Al1 Hf6 Mo1 (C2/m) / r2SCAN+D3(BJ) / density of electronic states g(E) within roughly 0.4 eV on either side of the Fermi level 0.851 states/eV per atom
Sc2Co6B (Fm-3m), neutral Co-on-Sc antisite, 36-atom cell / HSE06 / density of electronic states g(E) within roughly 0.4 eV on either side of the Fermi level 0.263 states/eV per atom / spin polarization near the Fermi level -51.30 % / total spin moment per cell 32.82 Bohr magnetons / largest on-site spin moment 1.990 Bohr magnetons
Mo1 Re1 S6 Ti1, neutral Mo-on-S antisite (Mo_S) (next to 1 Re and 2 Ti) in a sheet, 27-atom cell / TASK / density of electronic states g(E) within roughly 0.4 eV on either side of the Fermi level 0.116 states/eV per atom
Al2 Ga3 P2 Sb3 (R3m) / PBEsol / density of electronic states g(E) within roughly 0.4 eV on either side of the Fermi level 0.046 states/eV per atom
Al8 Au4 Ca1 Si1 (P4mm), Pt substituting for Au (Pt_Au) (site 4 of 4), 1 in 8 / r2SCAN / density of electronic states g(E) within roughly 0.4 eV on either side of the Fermi level 0.276 states/eV per atom
Fe4 Ni5 Pt4 (P-1), Co substituting for Ni (Co_Ni) (next to 4 Fe and 8 Ni), 1 in 10 / vdW-DF2 / density of electronic states g(E) within roughly 0.4 eV on either side of the Fermi level 0.989 states/eV per atom / spin polarization near the Fermi level -41.66 % / total spin moment per cell 31.87 Bohr magnetons / largest on-site spin moment 2.758 Bohr magnetons
Ga3 La2 Sn1 Zn4 (P-4m2), neutral Zn self-interstitial (Zn_i), 30-atom cell / LDA / density of electronic states g(E) within roughly 0.4 eV on either side of the Fermi level 0.260 states/eV per atom
ZrIrIn5 (P4/mmm), neutral In vacancy (11-fold site), 28-atom cell / HSE06 / density of electronic states g(E) within roughly 0.4 eV on either side of the Fermi level 0.309 states/eV per atom